Computed values

## YAG (yttrium aluminium garnet) in No. 230, substitutional Ti impurity at the Al site, site 16a, first coordination shell 6 × O, average site–O distance 1.92 Å
r2SCAN with HSE06 band edges results
remark: such peaks were too low in GaN; this method missed its lab check on levels
peak emission energy E<sub>em</sub> for hole capture at charge 0 (if radiative): 3.40 eV

## rutile (titanium(IV) oxide), substitutional Sb impurity at the Ti site
r2SCAN with HSE06 band edges + a polaron self-interaction correction results
remark: such peaks were too low in GaN; this method missed its lab check on levels
peak emission energy E<sub>em</sub> for hole capture at charge 0 (if radiative): 2.51 eV

## HfZrO4 in P-1, Na on Zr's site, an ordered alloy
r2SCAN with HSE06 band edges + a polaron self-interaction correction results
remark: an unsure finite-size correction; a charge may not be stable; such peaks were too low in GaN
vertical emission energy for radiative electron capture by the -2 state: 2.46 eV

## molybdenite (moly disulfide) in No. 194, interstitial As atom
r2SCAN+rVV10 with HSE06 band edges results
remark: a lower state may be missing; such peaks were too low in GaN
peak emission energy E<sub>em</sub> for hole capture at charge 0 (if radiative): 0.74 eV

## cristobalite-like GeSe2 in I-42d, As on Se's site
r2SCAN+rVV10 with HSE06 band edges results
remark: such peaks were too low in GaN; this method missed its lab check on levels
peak emission energy E<sub>em</sub> for hole capture at charge -1 (if radiative): 1.03 eV

## ScAl7N8 in Cm, interstitial Zn, an ordered alloy
r2SCAN with HSE06 band edges results
remark: a lower state may be missing; such peaks were too low in GaN
peak emission energy E<sub>em</sub> for hole capture at charge 0 (if radiative): 2.69 eV

## beta-gallium sesquioxide, substitutional N impurity at the O site, 4i lattice site, nearest-neighbour shell of 3 Ga atoms, mean separation 1.87 Å
r2SCAN with HSE06 band edges results
remark: such peaks were too low in GaN; this method missed its lab check on levels
peak emission energy E<sub>em</sub> for hole capture at charge -1 (if radiative): 2.03 eV

## boron nitride in No. 216, interstitial As atom
r2SCAN with HSE06 band edges results
remark: a lower state may be missing; not converged with the cell's size; the guest may have taken a host atom's site; such peaks were too low in GaN
peak emission energy E<sub>em</sub> for hole capture at charge 0 (if radiative): 1.15 eV

## α-trisilicon tetranitride in No. 159, substitutional La impurity at the Si site, at the 6c position, 4 × N at ⟨d⟩ = 1.74 Å
r2SCAN with HSE06 band edges + a polaron self-interaction correction results
remark: such peaks were too low in GaN; this method missed its lab check on levels
vertical emission energy for radiative electron capture by the 0 state: 2.59 eV

## 4H-carborundum, substitutional Nb impurity at the Si site, site 2a, first coordination shell 4 × C, average site–C distance 1.88 Å
r2SCAN with HSE06 band edges results
remark: such peaks were too low in GaN
peak emission energy E<sub>em</sub> for hole capture at charge 0 (if radiative): 1.90 eV

## ferroelectric LiNbO3 in R3c, Ru on Li's site
r2SCAN with HSE06 band edges results
remark: such peaks were too low in GaN
peak emission energy E<sub>em</sub> for hole capture at charge +2 (if radiative): 1.76 eV

## alpha-beryllium monoxide, substitutional Ni impurity at the Be site
r2SCAN with HSE06 band edges results
remark: such peaks were too low in GaN; this method missed its lab check on levels
peak emission energy E<sub>em</sub> for hole capture at charge -1 (if radiative): 4.67 eV

## sinoite (disilicon dinitride oxide), substitutional Ba impurity at the Si site
r2SCAN with HSE06 band edges results
remark: such peaks were too low in GaN
vertical emission energy for radiative electron capture by the -1 state: 2.42 eV

## Cu2O in Pn-3m, Bi on Cu's site
r2SCAN with HSE06 band edges results
remark: such peaks were too low in GaN
peak emission energy E<sub>em</sub> for hole capture at charge 0 (if radiative): 1.01 eV

## wurtzite gallium mononitride, substitutional Rh impurity at the Ga site
r2SCAN with HSE06 band edges results
remark: such peaks were too low in GaN
peak emission energy E<sub>em</sub> for hole capture at charge 0 (if radiative): 1.16 eV

## α-quartz silicon(IV) oxide, substitutional N impurity at the O site
r2SCAN with HSE06 band edges results
remark: such peaks were too low in GaN; this method missed its lab check on levels
vertical emission energy for radiative electron capture by the 0 state: 2.75 eV

## monoclinic HfO2 in P21/c, Ag on Hf's site
r2SCAN with HSE06 band edges results
remark: such peaks were too low in GaN
peak emission energy E<sub>em</sub> for hole capture at charge -3 (if radiative): 2.11 eV

## 2H-tungsten(IV) selenide in No. 194, substitutional Pb impurity at the W site
r2SCAN+rVV10 with HSE06 band edges results
remark: such peaks were too low in GaN
vertical emission energy for radiative electron capture by the 0 state: 0.84 eV

## polar orthorhombic zirconium(IV) oxide, interstitial Li atom
r2SCAN with HSE06 band edges + a polaron self-interaction correction results
remark: the carriers may be the host's own; a lower state may be missing; such peaks were too low in GaN
peak emission energy E<sub>em</sub> for hole capture at charge 0 (if radiative): 3.89 eV

## CaF2 in Fm-3m, interstitial Ta
r2SCAN with HSE06 band edges results
remark: a lower state may be missing; an unsure finite-size correction; such peaks were too low in GaN
peak emission energy E<sub>em</sub> for hole capture at charge +2 (if radiative): 4.53 eV

## zirconium(IV) silicate in No. 141, substitutional Y impurity at the Zr site
r2SCAN with HSE06 band edges + a polaron self-interaction correction results
remark: such peaks were too low in GaN; this method missed its lab check on levels
vertical emission energy for radiative electron capture by the 0 state: 4.59 eV

## IGZO in No. 160, interstitial Cr atom
r2SCAN with HSE06 band edges results
remark: a lower state may be missing; an unsure finite-size correction; the guest may have taken a host atom's site; such peaks were too low in GaN
vertical emission energy for radiative electron capture by the +4 state: 0.77 eV

## cubic Sc2O3 in Ia-3, interstitial Mg
r2SCAN with HSE06 band edges results
remark: a lower state may be missing; the carriers may be the host's own; such peaks were too low in GaN
peak emission energy E<sub>em</sub> for hole capture at charge +1 (if radiative): 3.61 eV

## zinc-blende AlAs in F-43m, interstitial Co
r2SCAN with HSE06 band edges results
remark: a lower state may be missing; a charge may not be stable; such peaks were too low in GaN
peak emission energy E<sub>em</sub> for hole capture at charge 0 (if radiative): 1.21 eV

## rhombohedral barium metatitanate in No. 160, substitutional Ge impurity at the Ti site
r2SCAN with HSE06 band edges + a polaron self-interaction correction results
remark: a charge may not be stable; such peaks were too low in GaN
vertical emission energy for radiative electron capture by the +1 state: 2.40 eV

## cubic Y2O3 in Ia-3, Pd on Y's site, on the 8a site with 6 O neighbours at a mean 2.28 Å
r2SCAN with HSE06 band edges results
remark: such peaks were too low in GaN
vertical emission energy for radiative electron capture by the 0 state: 1.63 eV

## zinc-blende aluminum monophosphide in No. 216, substitutional As impurity at the Al site
r2SCAN with HSE06 band edges results
remark: such peaks were too low in GaN
vertical emission energy for radiative electron capture by the +2 state: 1.14 eV

## 2H-aluminium nitride, substitutional Re impurity at the Al site
r2SCAN with HSE06 band edges results
remark: such peaks were too low in GaN
vertical emission energy for radiative electron capture by the +2 state: 2.43 eV

## rutile magnesium difluoride in No. 136, substitutional P impurity at the Mg site
r2SCAN with HSE06 band edges results
remark: such peaks were too low in GaN
peak emission energy E<sub>em</sub> for hole capture at charge 0 (if radiative): 3.26 eV

## ordered Ga<sub>0.125</sub>Al<sub>0.875</sub>N in No. 8, substitutional Ru impurity at the Al site, chemically ordered alloy, 4b site, 4 N neighbors, mean bond length 1.89 Å
r2SCAN with HSE06 band edges results
remark: such peaks were too low in GaN
peak emission energy E<sub>em</sub> for hole capture at charge 0 (if radiative): 2.16 eV

## Ta3N5 in Cmcm, Mo on Ta's site, on the 8f site with 6 N neighbours at a mean 2.09 Å
r2SCAN with HSE06 band edges results
remark: a charge may not be stable; such peaks were too low in GaN
peak emission energy E<sub>em</sub> for hole capture at charge 0 (if radiative): 1.31 eV

## rhombohedral YOF in R-3m, interstitial Si
r2SCAN with HSE06 band edges results
remark: a lower state may be missing; such peaks were too low in GaN
peak emission energy E<sub>em</sub> for hole capture at charge -2 (if radiative): 3.77 eV